Q: What does r2SCAN+rVV10 on rev-vdW-DF2 geometries give for an ordered monolayer of the carboxylic acid C7H6O2 (R-COOH → RCOO* + ½ H2, R = phenyl) on bare Cu(111) (4.55 molecules per nm², 2 per cell) (remark: not checked against measurements)?
A: The grafting energy per molecule from the vapour onto the ungrafted surface (favourable when negative) is -1.25 eV and the work function Φ of the uncoated substrate is 4.96 eV.

Q: What does r2SCAN + a Boltzmann size-effect model give for molybdenum phosphide (P-6m2, No. 187) ((11-20) single crystal, in-plane transport perpendicular to [0001], fully diffuse surface scattering (p = 0)) (remark: not checked against measurements; its bulk resistivity comes from a calculation that missed its lab check)?
A: The resistivity at 295 K for a film thickness of 5 nm is 24.9 μΩ·cm, the resistivity at 295 K for a film thickness of 10 nm is 18.8 μΩ·cm and the resistivity at 295 K for a film thickness of 20 nm is 15.5 μΩ·cm.

Task: estimate the transition-state theory on r2SCAN+rVV10 result for the reaction O-AlMeCl* + H2O → O-AlCl(OH)* + CH4 (co-reactant's ligand exchange; following O-H* + AlMe2Cl → O-AlMeCl* + CH4; the grafted Al is bonded to one O and one OH of the surface) on amorphous InGaZnO4 with 6.9 OH/nm² (slab model with a 1.16 nm² lateral cell) (remark: this method missed its lab check on barriers; a higher saddle may lie on the way; one patch of a glass that a learned potential made; other bonds change too; the barrier may be largely the molecule's release from another site).
Answer: log₁₀ of the first-order rate constant for reaction from the adsorbed state, in s⁻¹, at 400 °C 3.6

Task: estimate the r2SCAN+rVV10 result for trimethoxy(propyl)silane adsorbed on β-Si3N4(0001) with 6.0 OH and 6.0 NH per nm² (1.50 nm² cell) (remark: not checked against measurements; the slab has a lower form).
Answer: molecular E_ads, negative for exothermic adsorption -1.06 eV

Task: estimate the ωB97M-V//ωB97X-D3(BJ) result for the gas-phase silylation Rh(cod)Cp + SiH4 → Rh(SiH3)(cod) + CpH (cod: 1,5-cyclooctadiene) (remark: not checked against measurements).
Answer: enthalpy of reaction at 298 K 174.6 kJ mol⁻¹, ΔG of reaction at 100 °C and 1 bar 155.7 kJ mol⁻¹, ΔG of reaction at 200 °C and 1 bar 150.4 kJ mol⁻¹, ΔG of reaction at 300 °C and 1 bar 145.1 kJ mol⁻¹ and ΔG of reaction at 400 °C and 1 bar 139.8 kJ mol⁻¹

Q: What does r2SCAN+rVV10 give for a single nitrogen adatom on a bare TiN(100) surface (remark: not checked against measurements; the program warned about an electronic state)?
A: The E_ads (vs. isolated atom, negative = bound) is -3.851 eV.

Q: What does r²SCAN give for P at the Σ5 (001) twist grain boundary in fcc Ir (substituting on the most compressed Ir site, one solute atom per 0.74 nm²) (remark: this method missed its lab check)?
A: The energy change on moving the solute from a substitutional site in bulk Ir to the segregation site is -0.26 eV.

Task: estimate the r2SCAN+rVV10 result for a 3-atom Al cluster on Si(100)-(2×1), with one H on each dimer atom (lowest form found, including any reaction with the surface) (remark: it reacts with the surface, and a lower structure may well be missing).
Answer: shortest Al-Al distance in the cluster 2.51 Å, minimum distance to surface H atoms 1.58 Å, net spin magnetisation of the cluster by Hirshfeld partitioning 0.6 μ_B and cluster/support interaction energy with the isolated cluster kept at its adsorbed geometry (positive for attraction) 3.41 eV

Q: What does HSE give for a copper substitutional on zirconium in zirconia (Pca21, No. 29) (remark: this method missed its lab check on levels)?
A: The emission linewidth at 300 K for hole capture by the -3 charge state is 0.77 eV.

Q: What does r2SCAN + dilute-defect thermodynamics give for Ni2Al3 (P-3m1, No. 164) (Al-rich by 0.2 at.%) (remark: this method missed its lab check on diffusion in compounds)?
A: The c-axis effective activation energy for diffusion mediated by Al vacancies at 300 °C, E_f + E_m is 4.28 eV and the c-axis effective activation energy for diffusion mediated by Ni vacancies at 300 °C, E_f + E_m is 3.20 eV.

Task: estimate the r2SCAN-D4//ωB97X-D3(BJ) result for the gas-phase dissociative ionization e⁻ + Zr(OEt) → Zr⁺ + OEt + 2 e⁻ (remark: not checked against measurements; an atom's spin-orbit lowering may be too small; a structure keeps a stray imaginary mode).
Answer: reaction threshold energy from thermochemistry at 0 K 11.04 eV

Q: What does transition-state theory on optB88-vdW//r2SCAN+rVV10 give for isopropoxodimethylaluminium adsorbed on a full inhibitor layer of aniline (bound by aniline + OH* → C6H6N* + H2O; 4.5 per nm²), less one molecule per cell, on amorphous Al2O3 with 7.2 OH per nm² (1.11 nm² cell, gas at 10 Pa) (remark: not checked against measurements; one patch of a glass that a learned potential made; the slab has a lower form; with estimated vibrations)?
A: The log10 θ_mol,eq (fractional, non-reactive) at 250 °C is -8.5.

Q: What does r²SCAN give for carbon (Fd-3m, No. 227) ([111] tensile test at a constant confining pressure of 4 GPa, other stresses relaxed, stress and strain measured from the hydrostatically compressed state)?
A: The length of the most stretched C–C bond at 12.5% tensile strain is 1.782 Å, the length of the most stretched C–C bond at 13.2% tensile strain is 1.803 Å, the length of the most stretched C–C bond at 13.8% tensile strain is 1.820 Å, the length of the most stretched C–C bond at 14.4% tensile strain is 1.838 Å and the length of the most stretched C–C bond at 15% tensile strain is 1.870 Å.

Task: estimate the scalar-relativistic MP2 result for an isolated pair of neutral Nb and Re atoms (lowest electronic state found, head-on collision, by centre-of-mass energy) (remark: not checked against measurements; lacks spin-orbit coupling, which matters here; less sure, as one determinant describes the pair poorly; far from CCSD(T), as second order isn't enough).
Answer: apsis of the collision at 1 eV 1.555 Å, apsis of the collision at 3 eV 1.535 Å, apsis of the collision at 10 eV 1.472 Å and apsis of the collision at 30 eV 1.343 Å

Q: What does r2SCAN with HSE06 band edges give for an iridium substitutional on zirconium in zircon (ZrSiO4) (remark: spin-orbit coupling matters here, and is left out; less sure for a partly filled d or f shell; the host's gap may be too narrow)?
A: The (3−/−) CTL above the VBM is 4.99 eV and the (3−/−) CTL below the CBM is 1.46 eV.

Task: estimate the r2SCAN-D4/SMD//B3LYP-D4 with 12 explicit outer waters result for the aqueous equilibrium [TaO(OH)3(H2O)2] + C4H7NO4 ⇌ [Ta(C4H5NO4)(OH)3] + 3 H2O (ligand, in any protonation state: iminodiacetate) (remark: not checked against measurements, and ωB97M-V/SMD's mean absolute error on binding constants is 1.8 log units).
Answer: log10(K_eq) at T = 25 °C 4.3

Task: estimate the r2SCAN+rVV10 result for the etch step (*Ge)SiCl3 + *Ge-Cl → *Ge-*Ge + SiCl4(g), where the two that stay were already bonded before the step (SiCl4 leaving, with a neighbour's Cl; once the site has reacted with 2 HCl) on Si0.5Ge0.5(100)-(2×1), with one Cl on each dimer atom (at the Si that starts bonded to Cl at 2.03, Cl at 2.03, Cl at 2.04 and Ge at 2.43 Å, whose 2.43 Å bond breaks, 1.22 nm² cell) (remark: includes the strain of a crowded layer; one random arrangement of the alloy).
Answer: zero-point correction to the activation barrier -0.02 eV

Task: estimate the rev-vdW-DF2 result for the N_S + V_S pair on opposite faces of a free-standing 2H-WS2 monolayer.
Answer: stable charge state at midgap Fermi level 0.00 e

Task: estimate the rev-vdW-DF2//r2SCAN+rVV10 result for the removal of one surface atom as Co(g) on initially bare CoSi2(111), ending in a Si-Co-Si trilayer, after adsorbing 0.9 H per nm² (1.10 nm² cell) (remark: not checked against measurements; an upper bound).
Answer: energy of removal at the most favourable site found, using surface ligands where any are needed 6.77 eV

Task: estimate the transition-state theory on HSE06-D3(BJ)//r2SCAN+rVV10 result for the reaction Cl* + BuSH → SBu* + HCl (BuSH = butanethiol) on α-cristobalite SiO2(101) with 4.9 Cl per nm² (1.63 nm² cell, gas at 10 Pa) (remark: r2SCAN+rVV10 missed its lab check on sticking probabilities).
Answer: log10(r_net / s⁻¹) per site at 150 °C, competing reactions neglected -13.5, log10(r_net / s⁻¹) per site at 250 °C, competing reactions neglected -11.1, log10(r_net / s⁻¹) per site at 350 °C, competing reactions neglected -9.5 and log10(r_net / s⁻¹) per site at 450 °C, competing reactions neglected -8.3

Task: estimate the ωB97M-V//PBE0-D3(BJ) result for gaseous Co(triaz)2 (triaz: 1,3-diisopropyltriazenido) (remark: a ground state's spin is unsure).
Answer: energy of the doublet relative to the quartet 23.8 kJ/mol

Q: What does ωB97X-D3(BJ) give for the product complex of the gas-phase reaction HfCpCl3 + Si(NH2)4 → Hf(NH2)CpCl2 + SiCl(NH2)3 (singlet; second reactant: a molecular model of an amino group; surface modeled: silicon nitride)?
A: The r_Si–Cl (bond formed during the reaction) is 2.23 Å and the Mayer bond order of the Si–Cl bond formed in the reaction is 0.90.

Task: estimate the r²SCAN result for niobium monosulfide (P-6m2, No. 187).
Answer: lattice parameter a 3.302 Å and unit cell dimension c 3.312 Å
When it is measured, a = 3.32, c = 3.23 Å (WC type, S-poor, in equilibrium with Nb, X-ray powder diffraction).

Q: What does transition-state theory on rev-vdW-DF2//r2SCAN+rVV10 give for the reaction MoOCl4 → MoOCl4* (between the inhibitors) at a full inhibitor layer of butanethiol (bound by BuSH → C4H9S* + ½ H2; 5.9 per nm²) on clean (110) facet of Mo (1.54 nm² supercell, gas pressure 10 Pa) (remark: not checked against measurements; each molecule is taken to wait as the bound ion; from a constrained structure, not a true saddle; the adsorbed precursor is ionized, so this holds only at about one per cell; the inhibitors move aside, over an unknown barrier; the top may be a constrained point on the way into the layer; with estimated vibrations)?
A: The log10(r_net / s⁻¹) per site at 250 °C, competing reactions neglected is -11.1, the log10(r_net / s⁻¹) per site at 400 °C, competing reactions neglected is -7.3 and the log10(r_net / s⁻¹) per site at 550 °C, competing reactions neglected is -6.0.